Compound & Space group & Case & Method & Result \\
\hline
PtS2Cl2 & C2/m & sheet, 3 layers & HSE06+D3 & mean distance to the nearest neighbour 2.213 Å; height between the outermost atoms 18.20 Å; mean spacing of the layers 6.897 Å \\
Pt5Al & P4/mmm & (101) surface, 10.8 Å film & r²SCAN & mean distance to the nearest neighbour 2.573 Å; distance between the film's outermost nuclei 10.46 Å; shortest distance between two atoms 2.427 Å \\
FeRhNi$_{2}$ (100) & I4/mmm & 7.1 Å thick layer & GGA-PBEsol & mean distance to the nearest neighbour 2.452 Å; distance between the film's outermost nuclei 5.348 Å; shortest distance between two atoms 2.436 Å \\
LaCoN3 & C2/m & (010) surface, 8.0 Å film & r²SCAN & mean distance to the nearest neighbour 1.634 Å; distance between the film's outermost nuclei 6.054 Å; shortest distance between two atoms 1.173 Å \\
LaPtPdIn & - & (10-10) film, about 8 Å thick, with Lu for the outermost La & GGA-PBEsol & mean distance to the nearest neighbour 2.695 Å; height between the outermost atoms 6.198 Å; distance from a replaced site to the nearest atom of the rest of the film 2.690 Å \\
Y$_{5}$TeSe$_{5}$ (010) & C2/m & 8.6 Å thick layer & r²SCAN & mean distance to the nearest neighbour 2.811 Å; distance between the film's outermost nuclei 6.671 Å; shortest distance between two atoms 2.711 Å \\
Zr$_{2}$Al$_{3}$ (100) & Fdd2 & 9.6 Å thick layer & r²SCAN & mean distance to the nearest neighbour 2.727 Å; distance between the film's outermost nuclei 8.490 Å; shortest distance between two atoms 2.627 Å \\
ScRu$_{4}$Sn$_{3}$ (100) & I4/mmm & 6.7 Å thick layer & r²SCAN & mean distance to the nearest neighbour 2.685 Å; distance between the film's outermost nuclei 4.900 Å; shortest distance between two atoms 2.612 Å \\
VWAl (11$\bar{2}$0) & P3m1 & 10.8 Å thick layer & r²SCAN & mean distance to the nearest neighbour 2.578 Å; distance between the film's outermost nuclei 8.793 Å; shortest distance between two atoms 2.484 Å \\
BaSnF6 & Fm-3m & (001) surface, 9.1 Å film & HSE06 & mean distance to the nearest neighbour 2.040 Å; distance between the film's outermost nuclei 8.613 Å; shortest distance between two atoms 1.914 Å \\
LiTbSe$_{2}$ (10$\bar{1}$0) & R$\bar{3}$m & 4.7 Å thick layer & GGA-PBEsol & mean distance to the nearest neighbour 2.566 Å; distance between the film's outermost nuclei 7.691 Å; shortest distance between two atoms 2.461 Å \\
TiPt$_{2}$Al$_{4}$ (0001) & R$\bar{3}$m & 13.8 Å thick layer & r²SCAN & mean distance to the nearest neighbour 2.547 Å; distance between the film's outermost nuclei 12.15 Å; shortest distance between two atoms 2.492 Å \\
Sc$_{5}$Au$_{4}$In (101) & P4/mmm & 13.2 Å thick layer & r²SCAN & mean distance to the nearest neighbour 2.847 Å; distance between the film's outermost nuclei 12.26 Å; shortest distance between two atoms 2.723 Å \\
orthorhombic perovskite ScVO$_{3}$ (001) & - & 10.0 Å thick layer & r²SCAN & mean distance to the nearest neighbour 1.974 Å; distance between the film's outermost nuclei 9.114 Å; shortest distance between two atoms 1.873 Å \\
AuCrTe$_{2}$ (10$\bar{1}$0) & R$\bar{3}$m & 6.8 Å thick layer & GGA-PBEsol & mean distance to the nearest neighbour 2.607 Å; distance between the film's outermost nuclei 6.500 Å; shortest distance between two atoms 2.547 Å \\
Rb$_{2}$TeBr$_{4}$I$_{2}$ (101) & I4/m & 6.4 Å thick layer & HSE06 & mean distance to the nearest neighbour 2.946 Å; distance between the film's outermost nuclei 3.670 Å; shortest distance between two atoms 2.714 Å \\